Relaxed structures from a DFT study of Ir on Si's site at the 90° Shockley partial in Si (Fd-3m)

They can include metastable forms and reference structures, such as a clean host or a free molecule. Learned potentials proposed many of the starting structures, and made any amorphous part.

The defect in the dipole's cell (IrSi575, net moment 1 μB), relaxed in r2SCAN:
576
Lattice="18.8602 -18.9094 0.0129 21.0645 18.9094 -0.0214 0 0 15.3992" pbc="T T T"
Si 19.638 -16.151 0.019
Si 21.82 -15.335 0.027
Si 15.069 -12.999 0.015
Si 21.724 -12.971 0.029
Si 17.29 -12.204 0.019
Si 23.913 -12.155 0.018
Si 10.55 -9.866 0.018
Si 17.26 -9.839 0.017
Si 23.885 -9.814 0.016
Si 19.48 -9.043 0.042
Si 19.524 -6.687 0.01
Si 8.262 -5.883 0.01
Si 15.083 -5.906 0.014
Si 21.752 -5.897 0.009
Si 28.344 -5.932 0.021
Si 28.388 -3.586 0.029
Si 15.176 -3.538 0.008
Si 21.858 -3.538 0.008
Si 3.681 -2.757 0.02
Si 17.45 -2.766 0.009
Si 24.092 -2.749 0
Si 17.744 -0.412 0.017
Si 1.082 0.396 0.03
Si 19.98 0.4 -0.006
Si 20.26 2.75 0.006
Si 34.015 2.703 0.014
Si 7.337 2.793 0.002
Si 13.743 2.892 0.016
Si 29.332 3.432 0.046
Si 22.51 3.546 0.005
Si 36.223 3.546 0.005
Si 15.953 3.602 0.007
Si 29.36 5.829 0.021
Si 16.014 5.938 0.009
Si 22.617 5.904 0.004
Si 31.607 6.642 -0.002
Si 18.225 6.709 0.003
Si 24.862 6.679 0.007
Si 24.893 9.046 0.003
Si 11.641 9.061 -0.01
Si 18.247 9.056 0.005
Si 13.847 9.823 0.024
Si 20.455 9.849 -0.001
Si 27.128 9.829 0.015
Si 20.422 12.204 -0.004
Si 27.105 12.205 0.002
Si 16.021 12.938 -0.012
Si 22.632 12.995 -0.005
Si 22.537 15.354 -0.007
Si 18.105 16.132 -0.011
Si 3.347 -0.397 0.081
Si 7.629 0.43 0.071
Si 13.827 12.156 0.057
Si 30.6 -2.856 0.156
Si 13.35 0.609 0.263
Si 31.137 -0.612 0.66
Si 11.135 0.616 1.254
Si 33.34 -0.612 1.659
Si 11.723 -3.426 1.806
Si 10.577 2.867 1.759
Si 16.32 -16.151 1.943
Si 18.522 -15.349 1.943
Si 18.414 -12.994 1.941
Si 25.019 -12.956 1.925
Si 13.891 -12.263 1.938
Si 13.892 -9.87 1.933
Si 27.184 -9.818 1.907
Si 16.141 -9.078 1.95
Si 29.403 -9.096 1.925
Si 9.432 -9.041 1.943
Si 29.402 -6.777 1.933
Si 22.847 -6.679 1.931
Si 9.438 -6.637 1.931
Si 18.433 -5.927 1.947
Si 25.06 -5.902 1.923
Si 11.691 -5.826 1.87
Si 18.53 -3.552 1.948
Si 4.835 -3.534 1.949
Si 25.148 -3.55 1.927
Si 33.75 -2.901 1.927
Si 14.062 -2.705 1.909
Si 20.777 -2.746 1.93
Si 21.05 -0.395 1.912
Si 27.616 -0.425 1.884
Si 23.323 0.394 1.863
Si 37.708 0.399 1.915
Si 23.622 2.743 1.918
Si 4.071 2.764 1.935
Si 16.967 2.753 1.937
Si 32.73 3.382 1.93
Si 19.193 3.546 1.933
Si 25.916 3.492 1.915
Si 6.223 3.611 1.906
Si 12.711 3.728 1.921
Si 32.716 5.798 1.92
Si 19.296 5.901 1.929
Si 25.988 5.869 1.921
Si 12.733 6.036 1.931
Si 14.948 6.737 1.935
Si 21.521 6.697 1.928
Si 8.338 6.769 1.862
Si 28.267 9.029 1.938
Si 14.952 9.064 1.945
Si 21.555 9.057 1.927
Si 17.151 9.846 1.929
Si 23.78 9.846 1.926
Si 17.118 12.189 1.927
Si 23.756 12.211 1.924
Si 19.31 12.987 1.922
Si 25.98 13.009 1.927
Si 19.212 15.338 1.915
Si 21.397 16.142 1.916
Si 21.08 18.501 1.926
Si 20.608 -12.167 1.961
Si 20.559 -9.79 2.03
Si 22.789 -9.027 1.95
Si 16.184 -6.702 1.952
Si 31.594 -6.013 2.021
Si 27.364 -2.782 1.956
Si 7.058 -2.705 1.957
Si 14.532 -0.376 2.01
Si 4.477 0.416 2.001
Si 16.75 0.398 1.962
Si 30.383 2.646 2.03
Si 28.25 6.63 1.96
Si 31.576 -3.689 2.089
Si 6.791 -0.338 2.107
Si 29.813 0.339 2.322
Si 11.234 -0.342 3.463
Si 34.245 0.324 3.678
Si 9.466 3.684 3.695
Si 26.088 -9.067 3.839
Si 12.777 -9.035 3.847
Si 26.095 -6.739 3.849
Si 12.798 -6.635 3.825
Si 24.101 -2.732 3.848
Si 10.662 -2.65 3.754
Si 24.31 -0.385 3.824
Si 36.562 -0.42 3.784
Si 1.102 0.404 3.846
Si 26.524 0.382 3.776
Si 33.973 2.686 3.829
Si 13.685 2.781 3.828
Si 22.525 3.541 3.845
Si 36.194 3.505 3.837
Si 22.628 5.905 3.847
Si 9.447 6.009 3.764
Si 24.876 6.684 3.844
Si 24.91 9.06 3.846
Si 20.414 12.194 3.848
Si 27.148 12.253 3.847
Si 22.621 12.985 3.846
Si 22.52 15.341 3.841
Si 18.108 16.143 3.838
Si 19.644 -16.146 3.87
Si 21.828 -15.339 3.871
Si 15.032 -13.046 3.859
Si 21.725 -12.988 3.863
Si 17.253 -12.275 3.863
Si 23.918 -12.189 3.857
Si 10.548 -9.872 3.864
Si 17.26 -9.935 3.865
Si 23.889 -9.845 3.854
Ir 19.393 -9.006 3.858
Si 19.623 -6.702 3.852
Si 28.31 -6.039 3.854
Si 15.063 -5.877 3.864
Si 8.324 -5.803 3.864
Si 21.799 -5.848 3.854
Si 28.334 -3.732 3.863
Si 34.817 -3.613 3.88
Si 15.133 -3.499 3.87
Si 21.881 -3.505 3.851
Si 8.312 -3.388 3.855
Si 3.655 -2.766 3.865
Si 17.427 -2.748 3.866
Si 3.334 -0.405 3.871
Si 17.728 -0.396 3.922
Si 13.432 0.423 3.901
Si 19.998 0.397 3.872
Si 20.273 2.749 3.855
Si 26.991 2.706 3.877
Si 7.292 2.894 3.857
Si 15.902 3.551 3.857
Si 29.357 5.823 3.916
Si 15.992 5.904 3.859
Si 31.608 6.634 3.855
Si 18.207 6.687 3.853
Si 11.64 6.772 3.852
Si 18.236 9.038 3.85
Si 11.636 9.092 3.859
Si 13.854 9.814 3.878
Si 20.444 9.838 3.852
Si 27.151 9.86 3.855
Si 13.841 12.137 3.91
Si 16.02 12.954 3.862
Si 30.468 -2.871 4.025
Si 29.326 3.425 3.979
Si 7.702 0.604 4.123
Si 29.911 -0.62 4.53
Si 9.906 0.607 5.123
Si 27.698 -0.612 5.522
Si 10.443 2.852 5.627
Si 20.542 -9.809 5.69
Si 11.713 -3.436 5.739
Si 33.413 -0.437 5.716
Si 37.695 0.39 5.705
Si 8.352 6.749 5.714
Si 21.102 18.508 5.743
Si 16.295 -16.162 5.788
Si 18.504 -15.363 5.795
Si 18.403 -13.007 5.79
Si 25.017 -12.941 5.794
Si 13.934 -12.215 5.785
Si 20.599 -12.183 5.768
Si 13.912 -9.839 5.769
Si 27.191 -9.827 5.759
Si 16.155 -9.064 5.777
Si 29.397 -9.066 5.795
Si 9.43 -9.048 5.79
Si 22.773 -9.046 5.759
Si 16.197 -6.697 5.768
Si 22.826 -6.702 5.781
Si 29.398 -6.744 5.802
Si 9.437 -6.646 5.786
Si 31.602 -6.004 5.844
Si 18.446 -5.929 5.766
Si 25.036 -5.937 5.777
Si 11.685 -5.834 5.763
Si 4.819 -3.551 5.781
Si 18.545 -3.558 5.77
Si 25.096 -3.601 5.778
Si 27.305 -2.894 5.769
Si 33.705 -2.798 5.785
Si 7.028 -2.708 5.771
Si 14.023 -2.7 5.817
Si 20.79 -2.746 5.778
Si 21.067 -0.397 5.791
Si 4.316 0.41 5.822
Si 16.592 0.403 5.845
Si 23.307 0.407 5.772
Si 16.955 2.747 5.784
Si 4.075 2.775 5.783
Si 23.601 2.756 5.781
Si 19.189 3.539 5.776
Si 25.876 3.529 5.781
Si 32.855 3.502 5.788
Si 6.232 3.633 5.8
Si 12.657 3.582 5.754
Si 12.701 5.927 5.762
Si 19.294 5.898 5.777
Si 25.972 5.895 5.78
Si 32.778 5.877 5.777
Si 14.914 6.693 5.784
Si 21.522 6.688 5.773
Si 28.228 6.665 5.81
Si 14.935 9.033 5.799
Si 21.555 9.049 5.774
Si 28.258 9.05 5.788
Si 17.143 9.815 5.777
Si 23.781 9.834 5.772
Si 17.121 12.156 5.773
Si 23.751 12.199 5.768
Si 19.306 12.986 5.771
Si 25.973 12.994 5.77
Si 19.216 15.343 5.766
Si 21.404 16.146 5.767
Si 31.58 -3.681 5.898
Si 6.525 -0.373 5.883
Si 14.268 -0.337 5.946
Si 30.632 2.676 5.89
Si 31.23 0.368 6.177
Si 9.814 -0.373 7.309
Si 26.779 0.332 7.538
Si 10.411 -2.682 7.596
Si 24.456 -0.407 7.64
Si 34.517 0.369 7.602
Si 9.462 3.676 7.587
Si 9.438 5.999 7.641
Si 19.638 -16.152 7.719
Si 21.821 -15.337 7.713
Si 15.069 -13 7.716
Si 21.725 -12.974 7.701
Si 17.29 -12.205 7.717
Si 23.913 -12.155 7.706
Si 10.549 -9.866 7.717
Si 17.259 -9.841 7.711
Si 23.882 -9.814 7.697
Si 12.786 -9.055 7.698
Si 19.479 -9.045 7.681
Si 26.095 -9.035 7.679
Si 12.822 -6.67 7.672
Si 19.524 -6.689 7.71
Si 26.131 -6.696 7.7
Si 8.262 -5.883 7.71
Si 15.083 -5.906 7.696
Si 21.752 -5.898 7.706
Si 28.343 -5.932 7.723
Si 28.388 -3.586 7.731
Si 34.809 -3.636 7.685
Si 8.187 -3.509 7.699
Si 15.176 -3.538 7.7
Si 21.857 -3.539 7.708
Si 3.681 -2.757 7.72
Si 17.451 -2.767 7.699
Si 24.092 -2.749 7.7
Si 17.744 -0.413 7.709
Si 36.725 -0.414 7.664
Si 1.082 0.395 7.73
Si 19.98 0.4 7.695
Si 20.26 2.749 7.706
Si 27.025 2.694 7.667
Si 34.014 2.703 7.715
Si 7.337 2.793 7.701
Si 13.743 2.892 7.716
Si 29.332 3.431 7.747
Si 22.511 3.546 7.706
Si 36.223 3.545 7.705
Si 15.953 3.603 7.706
Si 29.36 5.829 7.723
Si 16.014 5.938 7.709
Si 22.617 5.904 7.704
Si 31.607 6.642 7.701
Si 11.643 6.739 7.683
Si 18.225 6.709 7.703
Si 24.862 6.679 7.707
Si 24.893 9.046 7.703
Si 11.641 9.061 7.691
Si 18.247 9.056 7.705
Si 13.847 9.823 7.725
Si 20.455 9.849 7.699
Si 27.128 9.829 7.715
Si 20.423 12.204 7.696
Si 27.105 12.205 7.702
Si 16.021 12.938 7.689
Si 22.632 12.995 7.695
Si 22.537 15.354 7.693
Si 18.105 16.132 7.69
Si 3.347 -0.398 7.781
Si 7.629 0.429 7.771
Si 13.827 12.156 7.758
Si 30.601 -2.856 7.858
Si 13.35 0.609 7.962
Si 31.137 -0.612 8.362
Si 11.135 0.616 8.954
Si 33.341 -0.608 9.362
Si 11.724 -3.426 9.504
Si 10.576 2.867 9.46
Si 16.323 -16.148 9.642
Si 18.523 -15.346 9.644
Si 18.42 -12.989 9.639
Si 25.015 -12.954 9.619
Si 13.895 -12.257 9.639
Si 20.625 -12.194 9.633
Si 13.893 -9.864 9.63
Si 20.594 -9.84 9.619
Si 27.177 -9.818 9.603
Si 16.134 -9.065 9.639
Si 29.398 -9.096 9.624
Si 9.432 -9.041 9.644
Si 22.8 -9.038 9.629
Si 29.402 -6.777 9.633
Si 16.172 -6.69 9.639
Si 22.836 -6.688 9.63
Si 9.439 -6.637 9.63
Si 18.418 -5.909 9.636
Si 25.052 -5.907 9.625
Si 11.693 -5.826 9.567
Si 25.143 -3.555 9.627
Si 4.835 -3.533 9.649
Si 18.523 -3.545 9.64
Si 33.75 -2.898 9.629
Si 14.063 -2.707 9.605
Si 20.773 -2.75 9.629
Si 21.049 -0.398 9.613
Si 27.613 -0.428 9.584
Si 23.32 0.392 9.563
Si 37.709 0.401 9.615
Si 23.621 2.741 9.618
Si 4.069 2.769 9.631
Si 16.968 2.751 9.635
Si 32.732 3.384 9.631
Si 19.193 3.546 9.633
Si 25.914 3.491 9.616
Si 6.222 3.612 9.604
Si 12.711 3.728 9.622
Si 32.719 5.799 9.621
Si 19.296 5.901 9.629
Si 25.987 5.868 9.621
Si 12.732 6.035 9.631
Si 14.948 6.736 9.635
Si 21.52 6.698 9.628
Si 8.335 6.77 9.56
Si 28.267 9.029 9.638
Si 14.952 9.064 9.646
Si 21.555 9.058 9.627
Si 17.151 9.846 9.629
Si 23.78 9.846 9.626
Si 17.118 12.189 9.627
Si 23.757 12.211 9.624
Si 19.31 12.987 9.622
Si 25.981 13.009 9.627
Si 19.212 15.337 9.615
Si 21.397 16.142 9.616
Si 21.081 18.501 9.627
Si 31.595 -6.013 9.721
Si 27.36 -2.785 9.657
Si 7.059 -2.704 9.657
Si 14.532 -0.377 9.708
Si 4.476 0.42 9.699
Si 16.75 0.395 9.658
Si 30.383 2.645 9.732
Si 28.249 6.629 9.661
Si 31.577 -3.688 9.79
Si 6.79 -0.336 9.806
Si 29.81 0.338 10.023
Si 11.235 -0.343 11.163
Si 34.252 0.335 11.378
Si 9.464 3.685 11.394
Si 26.083 -9.068 11.538
Si 12.777 -9.033 11.547
Si 26.094 -6.74 11.549
Si 12.796 -6.633 11.525
Si 24.078 -2.757 11.547
Si 10.664 -2.65 11.453
Si 24.296 -0.403 11.523
Si 36.565 -0.418 11.484
Si 1.102 0.405 11.546
Si 26.514 0.37 11.475
Si 33.985 2.702 11.529
Si 13.685 2.779 11.527
Si 22.524 3.541 11.544
Si 36.209 3.53 11.536
Si 22.628 5.905 11.547
Si 9.443 6.01 11.463
Si 24.875 6.684 11.543
Si 18.236 9.037 11.55
Si 24.91 9.06 11.545
Si 20.414 12.194 11.548
Si 27.149 12.253 11.547
Si 22.621 12.986 11.546
Si 22.52 15.343 11.541
Si 18.109 16.144 11.538
Si 19.645 -16.146 11.57
Si 21.828 -15.337 11.571
Si 15.063 -13.013 11.559
Si 21.729 -12.986 11.563
Si 17.287 -12.215 11.562
Si 23.921 -12.19 11.557
Si 10.548 -9.872 11.563
Si 17.262 -9.85 11.56
Si 23.882 -9.848 11.554
Si 19.485 -9.059 11.558
Si 19.524 -6.701 11.556
Si 28.309 -6.04 11.553
Si 15.059 -5.874 11.564
Si 21.748 -5.903 11.555
Si 8.326 -5.803 11.564
Si 28.332 -3.733 11.563
Si 34.818 -3.613 11.58
Si 15.132 -3.496 11.569
Si 21.851 -3.548 11.551
Si 8.313 -3.387 11.554
Si 3.656 -2.763 11.565
Si 17.425 -2.744 11.566
Si 3.335 -0.401 11.571
Si 17.726 -0.395 11.621
Si 13.433 0.421 11.601
Si 19.997 0.397 11.571
Si 20.273 2.749 11.554
Si 26.985 2.699 11.576
Si 7.289 2.897 11.557
Si 15.902 3.548 11.557
Si 29.355 5.82 11.616
Si 15.992 5.902 11.559
Si 31.607 6.633 11.555
Si 18.207 6.687 11.552
Si 11.637 6.772 11.551
Si 11.632 9.092 11.558
Si 13.852 9.814 11.577
Si 20.445 9.838 11.551
Si 27.151 9.86 11.555
Si 13.842 12.136 11.609
Si 16.02 12.954 11.562
Si 30.466 -2.871 11.725
Si 29.323 3.421 11.679
Si 7.701 0.606 11.822
Si 29.909 -0.62 12.23
Si 9.906 0.608 12.822
Si 27.695 -0.615 13.221
Si 10.442 2.852 13.326
Si 11.714 -3.436 13.44
Si 33.414 -0.432 13.413
Si 37.696 0.394 13.404
Si 8.35 6.75 13.415
Si 21.102 18.509 13.443
Si 16.298 -16.157 13.487
Si 18.506 -15.357 13.493
Si 18.409 -12.998 13.491
Si 25.014 -12.939 13.499
Si 13.939 -12.209 13.484
Si 20.617 -12.204 13.493
Si 20.584 -9.85 13.501
Si 13.916 -9.833 13.471
Si 27.186 -9.826 13.461
Si 16.152 -9.051 13.484
Si 22.79 -9.056 13.483
Si 29.394 -9.066 13.494
Si 9.43 -9.048 13.49
Si 16.186 -6.684 13.48
Si 22.818 -6.71 13.481
Si 29.399 -6.744 13.5
Si 9.438 -6.646 13.486
Si 31.603 -6.003 13.542
Si 18.429 -5.906 13.479
Si 25.029 -5.942 13.475
Si 11.687 -5.834 13.465
Si 4.82 -3.55 13.48
Si 25.091 -3.606 13.477
Si 18.537 -3.548 13.478
Si 27.301 -2.897 13.468
Si 33.705 -2.795 13.483
Si 7.028 -2.706 13.47
Si 14.024 -2.701 13.52
Si 20.786 -2.749 13.478
Si 21.066 -0.4 13.489
Si 4.316 0.415 13.524
Si 16.592 0.401 13.547
Si 23.305 0.405 13.471
Si 16.956 2.745 13.485
Si 4.073 2.782 13.487
Si 23.6 2.755 13.479
Si 19.189 3.539 13.476
Si 25.874 3.528 13.48
Si 32.857 3.506 13.486
Si 6.231 3.635 13.502
Si 12.657 3.582 13.453
Si 12.7 5.927 13.461
Si 19.294 5.898 13.476
Si 25.972 5.894 13.479
Si 32.783 5.879 13.475
Si 14.913 6.692 13.483
Si 21.522 6.689 13.473
Si 28.227 6.665 13.509
Si 14.935 9.032 13.498
Si 21.555 9.049 13.473
Si 28.258 9.05 13.487
Si 17.143 9.814 13.476
Si 23.781 9.834 13.472
Si 17.121 12.156 13.472
Si 23.752 12.199 13.468
Si 19.306 12.986 13.471
Si 25.973 12.994 13.47
Si 19.216 15.343 13.465
Si 21.404 16.146 13.467
Si 31.581 -3.681 13.596
Si 6.525 -0.371 13.583
Si 14.269 -0.339 13.647
Si 30.634 2.677 13.588
Si 31.23 0.369 13.875
Si 9.813 -0.373 15.008
Si 26.779 0.333 15.237
Si 10.411 -2.681 15.296
Si 24.456 -0.407 15.338
Si 34.517 0.369 15.301
Si 9.462 3.676 15.287
Si 9.438 5.999 15.341
Si 12.787 -9.055 15.398
Si 26.098 -9.035 15.389
Si 12.822 -6.67 15.378
Si 26.132 -6.696 15.398
Si 34.809 -3.636 15.383
Si 8.187 -3.509 15.398
Si 36.725 -0.413 15.362
Si 27.025 2.694 15.366
Si 11.643 6.739 15.382
